DFT results

| Compound | Case | Method | Remark | Result |
|---|---|---|---|---|
| bare TiN(100) | MoO2Cl2 adsorbed on a full inhibitor layer of trimethoxy(phenyl)silane (bound by SiPh(OMe)3 → SiC8H11O2* + CH3O*; 1.1 per nm²), less one molecule per cell,, 1.78 nm² cell, gas at 10 Pa | transition-state theory on optB88-vdW//r2SCAN+rVV10 | not checked against measurements; with estimated vibrations | log10(θ) at adsorption-desorption equilibrium for the intact molecule, 400 °C, reactions ignored 0.0 |
| InGaZnO<sub>4</sub> (amorphous, quench rate = 3 K/ps) | O atom (bonded to 3 Ga; 2.87 Å from the defect) at an O vacancy holding one H (charge -1; as H on metal; the missing O was bonded to 1 In and 2 Ga; nearest metals Ga at 1.6 Å, In at 1.6 Å, Ga at 2.2 Å, In at 3.1 Å and Ga at 3.6 Å) | r2SCAN meta-GGA | such values missed their lab check; a learned potential made the glass; metals trap two of the electrons, and in HSE06 such forms are almost never as stable as charge +1 | ¹⁷O quadrupolar coupling constant C_Q 5.91 MHz; η (EFG) 0.45 |
| complexation of [Hf(OH)<sub>4</sub>(H<sub>2</sub>O)<sub>2</sub>] by Br⁻ in water that consumes H⁺ and yields [HfBr(OH)<sub>3</sub>(H<sub>2</sub>O)<sub>2</sub>] plus H<sub>2</sub>O | - | r2SCAN-D4/SMD//B3LYP-D4 with 12 explicit outer waters | not checked against measurements, and ωB97M-V/SMD's mean absolute error on binding constants is 1.8 log units; a species may have a lower form | log10(K<sub>eq</sub>) at T = 25 °C -1.3 |
| protonolysis reaction Rh(CH<sub>2</sub>CHCH<sub>2</sub>)(CO)<sub>2</sub>(g) + HCl(g) → RhCl(CO)<sub>2</sub>(g) + CH<sub>3</sub>CHCH<sub>2</sub>(g) | - | r2SCAN-D4//ωB97X-D3(BJ) | the same calculation in ωB97M-V missed its lab check on activation energies; a lower saddle may exist | ΔH‡ (298 K, singlet path, vs. separated reactants) 46.7 kJ mol⁻¹ |
| rocksalt-TaC(001)/fcc-Rh(111) interface | bottom-up sequence, lattice matching 3:5 (surface cells), largest strain 2.2%, in-plane rotation of close-packed rows 14° per successive crystal | r2SCAN meta-GGA | this method missed its lab check; an idealized interface; it has moments that may be an artifact | work of adhesion between TaC (bottom) and Rh (top) 3.06 J/m² |
| aqueous SiHF<sub>2</sub>-H + OH⁻ reaction (Si-H bond broken) | associative pathway, 3 additional explicit waters, etchant concentration 1 mol/L | DLPNO-CCSD(T)/CBS//B3LYP-D4 plus ωB97M-V/SMD solvation | this method missed its lab check; the change with temperature is unreliable; another path, with a much lower barrier, may be taken instead | log₁₀(k<sub>TST</sub>/s⁻¹) per bond (80 °C, [etchant] = 1 M) 0.2 |
| gas-phase dissociation MoCp(CO)2⁺ → Mo(CO)2 + Cp⁺ | - | ωB97M-V//ωB97X-D3(BJ) | not checked against measurements; a ground state's spin is unsure | 0 K dissociation energy 6.02 eV |
| Ce-doped polar orthorhombic Hf<sub>0.5</sub>Zr<sub>0.5</sub>O<sub>2</sub> (Pca2₁) with Ce on 12.5% of cation sites | (001) film, -2% epitaxial strain, one Hf<sub>14</sub>Zr<sub>14</sub>Ce<sub>4</sub>O<sub>64</sub> SQS supercell | DFT-LDA | not checked against measurements | ε<sub>r</sub>^S (static, mean) 24.4; out-of-plane static dielectric constant at fixed strain 27.3; ε<sub>∞</sub> (mean) 5.67; static dielectric tensor component ε<sub>11</sub> at fixed strain, with 1 along the long axis a 20.9; static dielectric constant along b at fixed strain 25.1; low-frequency dielectric constant along [001], the polar axis, at constant strain 27.3 |
| t-Hf<sub>0.5</sub>Zr<sub>0.5</sub>O<sub>2</sub>:Mg (P42/nmc) with 6.25% Mg on the cation sublattice and 3.12% charge-compensating V_O on the O sublattice | Hf<sub>15</sub>Zr<sub>15</sub>Mg<sub>2</sub>O<sub>62</sub> SQS supercell, one configuration, matched to the polar phase's (001) plane at +2% biaxial strain, own lowest-energy orientation | r2SCAN+rVV10 | the tetragonal cell is distorted, and is tetragonal only on average | effective coordination number of magnesium 4.8; mean bond length at Mg sites 2.067 Å; effective coordination number of hafnium 6.0; mean bond length at Hf sites 2.121 Å; effective coordination number of zirconium 6.5; mean bond length at Zr sites 2.159 Å |
| outward diffusion of H at the stepped Mo(321) surface | the most weakly bound atom of an adsorbed layer of 14.4 H atoms/nm² (8 per cell), with the others left on the surface, from its most stable site 2.15 to 4.3 Å deep to that up to 2.15 Å deep | r2SCAN+rVV10 on rescaled rev-vdW-DF2 geometries | not checked against measurements | zero-point-exclusive overall barrier height 0.28 eV |
| first transition state in the aqueous cleavage of the Si-O bond of Si(OSiH3)2(CH3)-OSiH3 (a cluster model of a low-k organosilicate) by HF2⁻ | 3 further explicit waters, etchant at 1 mol/L, associative path; at this point: Si-F forms | ωB97M-V/SMD//B3LYP-D4 | - | bond order (Wiberg) of the Si–O linkage to the departing fragment 0.70; charge of the central Si in Knizia's intrinsic atomic orbital scheme 1.79 e; IAO charge on the leaving O -1.00 e; WBI(Si–F, forming) 0.22 |
| rutile TiO<sub>2</sub> with 1 Ti replaced by Y and 1 by V in a supercell of 8 formula units | most stable ordering identified (Cm), optimized at zero stress, undistorted rutile axes labeled so that a ≤ b | r2SCAN+rVV10 | this method missed its lab check; functionals give different forms of the rutile cell; the cell is polar, so this may be a frozen ferroelectric's response; undoped rutile TiO2 comes out much too soft | ω<sub>soft</sub> (E ∥ a) 188 cm^-1; frequency of the soft mode polarized along b 188 cm^-1; frequency of the soft mode polarized along c 76 cm^-1; soft-mode share of the a-axis lattice permittivity 0.62; soft-mode dielectric strength normalised to the sum over all polar phonons (E ∥ b) 0.62; soft-mode fraction of the ionic dielectric constant along c 0.41 |